First-principles data

| crystal | space group | system | functional | remark | result |
|---|---|---|---|---|---|
| V₂Pd₃ | Cmcm | (001) face, 6.5 Å thick layer | MACE-MPA-0 (machine-learned potential) | - | surface energy 1.60 J m-2 |
| CaZn₂Sn₂ | P4/nmm | point defect V_{Zn}⁰ (5-fold site), supercell size: 30 atoms, reference: pure elements | LDA | doubtful: it includes the strain energy of another functional's geometry | E_f 0.06 eV |
| Hf₂ZnC | P6₃/mmc | (101̄0) face, 11.2 Å thick layer | HSE06 | - | work function Φ 3.81 eV |
| Ga₂Al₂P₃As | P3m1 | (112̄0) face, 9.7 Å thick layer | HISS+SOC | - | computed bandgap 2.53 eV |
| HfZr₂TiSe₈ | C2/m | - | LDA | doubtful: it includes the strain energy of another functional's geometry | enthalpy of mixing ΔH_mix from the R3̄m end members Hf₃TiSe₈ and Zr₃TiSe₈ 0.027 meV per atom |
| CrPt₃ | I4/mmm | point defect Oᵢ⁰, 32-atom simulation cell, Cr-rich chemical potentials | HSE06 | doubtful: it includes the strain energy of another functional's geometry | E_f 1.90 eV |
| LaGa₂Al₄ | Cmmm | - | PET-OMAD-S (machine-learned potential) | - | minimum optical phonon frequency ω_min at the Γ point (imaginary modes negative) 55.94 cm⁻¹ |
| PdCu₅Zn₆ | Cmmm | (010) face, 11.4 Å thick layer | SG4 | - | mean density of states in a window of roughly ±0.2 eV centred on EF 0.371 states/eV per atom |
| ordered Sr₀.₃₇₅Ca₀.₆₂₅ | R3̄m | - | TM | doubtful: it includes the strain energy of another functional's geometry | formation energy per atom 0.02 eV atom⁻¹ |
| YMnGe | - | (001) film, about 14 Å thick (on the ordered crystal's own axes), with Ga for the outermost Y | HSE06 | doubtful | work function Φ 4.74 eV |
| IrAg₂Zn₅ | C2/m | point defect Fe_{Ir}, 1 of 4 replaced | HSE06 | - | substitution energy 1.09 eV |
| Ba₂Ti₆O₁₃ | C2/m | point defect Rb_{Ba}, 1 of 4 replaced | PBEsol | - | mean density of states in a window of roughly ±0.4 eV centred on EF 0.304 states/eV per atom |